DFT results

The band of the bend of NH bonded to Mo and Si (the lower in wavenumber of 2 such; one mode per cell) at the reacting site after the step N-H* + MoO2Cl2 → N-MoO2Cl* + HCl on Si(100)-(2×1), with one NH2 and one H on each dimer, and every NH2 on the same side of the row (1.2 nm² cell) was studied in PBEsol (remark: not checked against measurements; the product may have lower forms), where its infrared band strength per cell for out-of-plane polarisation equals 0.4 km/mol.

Al(CH3)F2 adsorbed on Al-terminated NiAl(100) was studied in detailed balance with unit sticking on r2SCAN+rVV10//rev-vdW-DF2 (remark: the same calculation in rev-vdW-DF2 missed its lab check on binding energies), where its log10 of the thermal desorption rate constant k_des in s⁻¹ at 200 °C equals -13.0, its log10 of the thermal desorption rate constant k_des in s⁻¹ at 300 °C equals -7.8 and its log10 of the thermal desorption rate constant k_des in s⁻¹ at 400 °C equals -4.1.

Within DD-r2SCAN, the vacancy-Zr pair (V_Si–Zr_Si) in alpha-quartz silicon(IV) oxide (space group P3₂21, No. 154) (total magnetic moment 1 μB for q = -1 and 0 μB for q = -2) (remark: the same atoms are lower as another defect; it has rearranged away from the named sites; such values missed their lab check) is found to have an E_em for electron capture at q = -1 (vertical, if radiative) of 2.62 eV, an optical ionization energy (vertical) for electron detrapping from charge -2 of 6.26 eV, a vertical transition energy for radiative hole capture, initial charge state -2 of 4.32 eV and a vertical absorption energy for exciting a valence band electron to the defect at charge -1 of 7.96 eV.

Within collision-limit rate theory on ωB97M-V//ωB97X-D3(BJ), the gas-phase reaction ScCl₃ + PH₃ → Sc(PH₂)Cl₂ + HCl (remark: this method missed its lab check on rates; no saddle was found, and the real rate may be far lower) is found to have a common logarithm of an upper bound on the second-order rate coefficient in cm³ molecule⁻¹ s⁻¹ at 100 °C in the infinite-pressure limit of -30.3, a common logarithm of an upper bound on the second-order rate coefficient in cm³ molecule⁻¹ s⁻¹ at 200 °C in the infinite-pressure limit of -25.6, a common logarithm of an upper bound on the second-order rate coefficient in cm³ molecule⁻¹ s⁻¹ at 300 °C in the infinite-pressure limit of -22.5 and a common logarithm of an upper bound on the second-order rate coefficient in cm³ molecule⁻¹ s⁻¹ at 400 °C in the infinite-pressure limit of -20.3.

Within HSE06 ΔSCF on r2SCAN+rVV10 geometries, a surface Ga atom (bonded to 5 O; 1.7 Å below the adsorbate-free surface's top heavy atom) beside the adsorbed product of the step Hf(NMe2)4 → Hf(NMe2)3* + NMe2* on bare β-Ga₂O₃ (010) surface (coverage = 0.73/nm2) (remark: its lab check passed, but had no case like this; the surface is metastable, as it has a lower form; its calibration, in a metal, may not carry over; the product may have lower forms) is found to have a Ga 2p3/2 core-level binding energy (CLBE, from the surface's pre-adsorption vacuum level, aligned to one measured peak) of 1123.84 eV.

SiH4 adsorbed on Si-terminated tetragonal WSi2(112) precovered with 9.6 CO per nm² (1.24 nm² cell) was studied in RPBE//rev-vdW-DF2 (remark: the same calculation in rev-vdW-DF2 missed its lab check on clean surfaces; the surface itself rearranges; the layer rearranges into a lower form than its reference; the layer has a lower arrangement that the search missed; the search may have missed a lower arrangement of the layer; may include a further rebuilding of the surface; the layer is metastable), where its adsorption energy, with more negative values meaning stronger binding equals 0.50 eV and its adsorption energy relative to that on the clean surface (positive = destabilized) equals 0.40 eV.

One impact of a neutral 75 eV Ar atom on pristine ruthenium (0001) surface (0 K slab, normal-incidence trajectory whose line lies 0.77 Å from one Ru at the top and 1.30 Å from another Ru 2.0 Å under the top) was studied in r2SCAN molecular dynamics (remark: not checked against measurements; not converged with the k-mesh; one trajectory, not a mean), where its number of bonds of the slab remaining broken among retained atoms, after relaxation equals 28 and its number of new bonds in the slab between the atoms that remain, after relaxing equals 20.

An Ag-on-Hf substitution in hafnium(IV) oxide (space group P4₂/nmc, No. 137) was studied in DD-RSH-CAM, where its E_ZPL (electron capture, initial charge -2) equals 4.58 eV, its E_rel (e⁻ capture at q = -2) equals 1.54 eV, its average phonon energy ⟨ħω⟩ for electron trapping at a defect of charge -2 equals 57 meV, its lower-bound Huang-Rhys factor for capture of an electron by the defect with charge -2 equals 26.9, its classical NMP barrier (e⁻ capture, initial charge state -2) equals 1.50 eV and its free-to-bound emission peak (radiative electron capture, initial q = -2) equals 3.04 eV.

Within r2SCAN on r2SCAN+rVV10 geometries, a C atom (bonded to 3 H and O) of intact adsorbed MeOH on bare (11-20) face of 4H-SiC (coverage = 0.93/nm2) (remark: at best metastable, as a reacted form is lower; less sure, as electrons probably drifted into a level that the hole pulls down) is found to have a final-state Bader charge of C, including the core-hole charge of -0.61 e and an adsorbate's uptake of Bader electrons in response to core ionisation (overstates the charge transfer) of 0.23.

the aqueous cleavage of the Zn-O bond of Zn(OH)(H2O)2-OZn(OH)(H2O)2 (a cluster model of an oxide of In, Ga, Zn or Sn, such as IGZO or ITO) by acetic acid (alternative path (not the lowest found) with the incoming ligand adding to the metal first, 3 extra explicit waters, 1 M etchant) was studied in r2SCAN-D4/SMD//B3LYP-D4 (remark: this method missed its lab check; the metal has fewer neighbors than in many solids, so may react far more easily than its film; the metal may hold too few waters; ωB97M-V's barriers on metals are below measured ones; forms with a further bridge, which can be much lower, were left out), where its ΔG‡(25 °C, largest rise from reactants or any earlier minimum) equals 34.3 kJ mol⁻¹.

Within rev-vdW-DF2//r2SCAN+rVV10, initially bare a-Al₂O₃ with 0.9 HBr adsorbed per nm² (A = 1.11 nm² per surface cell) (remark: a rebuilt layer, which a real surface needn't reach; one patch of a glass that a learned potential made) is found to have a modification-induced vacuum level shift, measured against the potential deep inside the slab of 0.27 eV.

Within PBEsol ΔSCF on r2SCAN+rVV10 geometries, a C atom (bonded to 3 H and Ga; C-Ga 1.98 Å) of intact adsorbed GaMe3 on hydroxylated m-ZrO₂(-111) at a bridging OH coverage of 4.5 nm⁻² (coverage = 0.75/nm2) (remark: its lab check passed, but had no case like this; a bond of the surface opens) is found to have a C 1s core-level binding energy (CLBE, from the surface's pre-adsorption vacuum level, aligned to one measured peak) of 287.94 eV.